We ran r2SCAN on HSE06 geometries on S_O in monoclinic ZrO₂ (space group P2₁/c, no. 14) (charge +3, spin 1/2, on the O site with 3 Zr at a mean 2.09 Å, about C1 symmetry, nucleus: O with 3 Zr at 2.11 to 2.27 Å and 1 S at 2.20 Å, 2.2 Å from the atom with the most spin) (remark: this charge is never the stable one; in a test radical the isotropic part was over 25% off the all-electron value) and found that its isotropic ¹⁷O hyperfine coupling a is -31.9 MHz and its axial ¹⁷O hyperfine coupling b (A∥ = a + 2b) is -21.0 MHz.
When the Ga_Al-Vac_Al associate in alpha-Al₂O₃ (space group R3̄c, no. 167) (charge 0, spin 3/2, about C1 symmetry, nucleus: O with 2 Al at 1.87 to 1.93 Å and 1 Ga at 2.03 Å, with the most spin) is calculated with r2SCAN on HSE06 geometries (remark: a state with opposed spins is lower; the ground state is unsure; in a test radical the isotropic part was over 25% off the all-electron value), the isotropic ¹⁷O hyperfine coupling a is -29.5 MHz and the axial ¹⁷O hyperfine coupling b (A∥ = a + 2b) is -36.4 MHz.
When the B_Si-F_O associate in zircon-type HfSiO₄ (charge -1, spin 1/2, about Cs symmetry, nucleus: O with 1 B at 1.46 Å and 2 Hf at 2.09 to 2.21 Å, 1.46 Å from the atom with the most spin, mean of 2 alike) is calculated with DD-PBE0 on HSE06 geometries (remark: this charge is never the stable one), the isotropic ¹⁷O hyperfine coupling a is -28.8 MHz, the axial ¹⁷O hyperfine coupling b (A∥ = a + 2b) is -5.52 MHz, the quadrupole coupling eQVzz/h of ¹⁷O is -3.94 MHz and the net spin on the atom (in its Voronoi cell) is 0.042 electrons.
When the F_O-Mg_Ga associate in beta-Ga₂O₃ (space group C2/m, no. 12) (charge +1, spin 1/2, on the O site with 3 Ga at a mean 1.91 Å and the Ga site with 6 O at a mean 2.00 Å, about C1 symmetry, nucleus: O with 2 Ga at 1.82 Å and 1 Mg at 1.96 Å, 2.84 Å from the atom with the most spin) is calculated with r2SCAN on HSE06 geometries (remark: in a test radical the isotropic part was over 25% off the all-electron value), the isotropic ¹⁷O hyperfine coupling a is -9.26 MHz and the axial ¹⁷O hyperfine coupling b (A∥ = a + 2b) is -10.1 MHz.
We ran PBEsol on HSE06 geometries on Y_Hf in ferroelectric orthorhombic HfO₂ (charge +1, spin 1, about C1 symmetry, nucleus: O with 2 Hf at 2.02 to 2.12 Å and 1 Y at 2.41 Å, 2.33 Å from the atom with the most spin) (remark: a lower, rearranged state exists; the defect's images may have set the spin's place; the electron may be partly the host's own) and found that its isotropic ¹⁷O hyperfine coupling a is -12.3 MHz, its axial ¹⁷O hyperfine coupling b (A∥ = a + 2b) is -25.7 MHz, its quadrupole coupling eQVzz/h of ¹⁷O is -5.08 MHz and its net spin on the atom (in its Voronoi cell) is 0.346 electrons.
When the In_Sn-In_Sn associate in cassiterite (SnO₂) (charge +1, spin 3/2, about C1 symmetry, nucleus: O with 1 Sn at 2.13 Å and 2 In at 2.22 to 2.29 Å, with the most spin) is calculated with PBEsol on HSE06 geometries (remark: a lower, rearranged state exists; a state with opposed spins is lower; the ground state is unsure; not a gapped ground state in this method), the isotropic ¹⁷O hyperfine coupling a is -7.78 MHz, the axial ¹⁷O hyperfine coupling b (A∥ = a + 2b) is -30.0 MHz, the quadrupole coupling eQVzz/h of ¹⁷O is -7.38 MHz and the net spin on the atom (in its Voronoi cell) is 0.664 electrons.
We ran r2SCAN on HSE06 geometries on Al on Si's site next to interstitial Na in alpha-quartz SiO2 (space group P3221) (charge +1, spin 1/2, about C1 symmetry, nucleus: O with 1 Si at 1.61 Å and 1 Al at 1.72 Å, 2.52 Å from the atom with the most spin) (remark: HSE06, which gave the structure, may spread the hole too far; in a test radical the isotropic part was over 25% off the all-electron value) and found that its isotropic ¹⁷O hyperfine coupling a is -30.9 MHz and its axial ¹⁷O hyperfine coupling b (A∥ = a + 2b) is -43.0 MHz.
When the C_O-La_Hf associate in HfZrO₄ (space group Pc, no. 7) (polar orthorhombic phase, Hf and Zr in alternate (001) planes, charge 0, spin 1/2, on the O site with 2 Hf and 2 Zr at a mean 2.19 Å, about C1 symmetry, nucleus: O with 2 Hf at 2.13 to 2.24 Å and 2 Zr at 2.17 to 2.41 Å, 2.55 Å from the atom with the most spin) is calculated with r2SCAN on HSE06 geometries (remark: this charge is never the stable one; in a test radical the isotropic part was over 25% off the all-electron value), the isotropic ¹⁷O hyperfine coupling a is -19.6 MHz and the axial ¹⁷O hyperfine coupling b (A∥ = a + 2b) is -7.28 MHz.
We ran HSE06 on the Ga_Mg-Sc_Mg associate in MgO (space group Fm3̄m, no. 225) (charge -1, spin 1/2, about C2v symmetry, nucleus: O with 5 Mg at 1.96 to 2.15 Å, 3.64 Å from the atom with the most spin, mean of 2 alike) and found that its isotropic ¹⁷O hyperfine coupling a is -21.7 MHz, its axial ¹⁷O hyperfine coupling b (A∥ = a + 2b) is -2.76 MHz, its quadrupole coupling eQVzz/h of ¹⁷O is 1.17 MHz, its field-gradient asymmetry η is 0.10, its net spin on the atom (in its Voronoi cell) is 0.017 electrons and its net s spin on the atom (in its PAW sphere) is 0.002 electrons.
When Tc_In in c-In₂O₃ (charge +1, spin 3/2, on the In site with 6 O at a mean 2.18 Å, about S6 symmetry, nucleus: O with 1 Tc at 2.04 Å and 3 In at 2.19 to 2.27 Å, 2.04 Å from the atom with the most spin, mean of 6 alike) is calculated with PBEsol on HSE06 geometries, the isotropic ¹⁷O hyperfine coupling a is -1.06 MHz, the axial ¹⁷O hyperfine coupling b (A∥ = a + 2b) is 1.91 MHz, the quadrupole coupling eQVzz/h of ¹⁷O is -1.94 MHz and the net spin on the atom (in its Voronoi cell) is 0.076 electrons.
When the F_O-Vac_O associate in zircon (ZrSiO₄) (charge -2, spin 1/2, about Cs symmetry, nucleus: O with 1 Si at 1.73 Å and 2 Zr at 2.10 to 2.23 Å, 3.89 Å from the atom with the most spin, mean of 2 alike) is calculated with PBEsol on HSE06 geometries, the isotropic ¹⁷O hyperfine coupling a is -20.9 MHz, the axial ¹⁷O hyperfine coupling b (A∥ = a + 2b) is -0.93 MHz, the quadrupole coupling eQVzz/h of ¹⁷O is -2.62 MHz and the net spin on the atom (in its Voronoi cell) is 0.011 electrons.
When S on O's site next to a vacancy of Zn in wurtzite ZnO (space group P63mc) (charge -1, spin 1/2, about Cs symmetry, nucleus: O with 4 Zn at 1.96 to 1.98 Å, 3.48 Å from the atom with the most spin, mean of 2 alike) is calculated with r2SCAN on HSE06 geometries (remark: this charge is never the stable one; in a test radical the isotropic part was over 25% off the all-electron value), the isotropic ¹⁷O hyperfine coupling a is -2.52 MHz and the axial ¹⁷O hyperfine coupling b (A∥ = a + 2b) is -2.77 MHz.